Simulation summary

Formula; System; Method; Result
α-cristobalite SiO2(101) at a surface fluorine density of 4.9 nm⁻²; etch step (*O)3SiF + CF3(g) → (*O)2SiF• + *OCF3 (CF3• breaking the Si-O back bond, from the O side), surface unit cell of 1.63 nm²; r2SCAN+rVV10; "zero-point correction to the activation barrier (from the adsorbed state) -0.04 eV; zero-point correction to the transition-state energy (relative to the separated reactants) -0.03 eV; zero-point correction to the adsorption energy before reaction 0.01 eV"
clean Si(111)-2×2 with adatoms; "reaction SiHCl3(g) → SiCl3* + H* (dissociative adsorption; SiCl3 goes to the Si rest atom and H to the Si adatom) at an adatom and the nearest rest atom (bare Si and bare Si), 1.54 nm² surface cell"; r2SCAN+rVV10; "zero-point correction to the activation barrier (from the adsorbed state) -0.03 eV; zero-point correction to the transition-state energy (relative to the separated reactants) -0.03 eV; zero-point correction to the adsorption energy before reaction 0.00 eV; zero-point correction to the reaction energy (from the separated reactants to the product) 0.02 eV"